DFT results

According to BEEF-vdW on rev-vdW-DF2 geometries, an ordered monolayer of the silanetriol C6H3F5O3Si (O-H* + R-Si(OH)3 → O-Si(OH)2R* + H2O, R = pentafluorophenyl) on (0001) face of beta-Si3N4 covered with 6.0 OH and 6.0 NH per nm² (4 × 10¹⁴ molecules/cm², 2 per cell) (remark: not checked against measurements; the silanes aren't cross-linked; the uncoated surface has a lower, rebuilt form) has a reaction energy per molecule (from the uncoated surface and the gas, negative if favourable) of -0.34 eV.

At the DD-r2SCAN level, the Cu-La pair (Cu(i)–La(Hf)) in monoclinic hafnium dioxide [No. 14] (overall spin moment 1 μB when the defect charge is -1, 0 μB when it is -2) (remark: one charge is never the lowest (negative U); the host also self-traps holes; such values missed their lab check) shows an emission width at 0 K (hole capture at charge -2) of 0.51 eV.